Calculated properties

MVS predicts that Sr2Ca2SiGe (Imma) (+3% biaxial strain in the (001) plane, other dimensions held) has a mean electron effective mass of 0.39 electron masses. SOGGA predicts that Li2InGaSe4 (I-42m) has a mean electron effective mass of 0.12 electron masses. GLLB-SC predicts that rhombohedral NaLi2Rh3S6 (R-3) (+1.6% [0001] uniaxial strain) has a mean electron effective mass of 0.61 electron masses. WC predicts that Ag2MgSiO4 (I-4) (at 8 GPa) has a mean electron effective mass of 0.35 electron masses. rVV10 gives hexagonal Kr (P6_3/mmc) a mean electron effective mass of 0.42 electron masses. In the lab, Kr (solid, Fm-3m) shows an electron mass of 0.5 m_e (from Wannier series of methyl iodide impurity, impurity absorption spectra). HSE06+D3 predicts that triclinic C4H8N2O2Se (P-1) (remark: doubtful) has a mean electron effective mass of 3.18 electron masses. WC predicts that monoclinic Pb6S2SeTe3 (C2/m) (remark: doubtful) has a mean electron effective mass of 0.12 electron masses. r2SCAN+D3(BJ) gives triclinic C5H10N2O7P2 (P-1) (P = 6 GPa) a mean electron effective mass of 3.53 electron masses.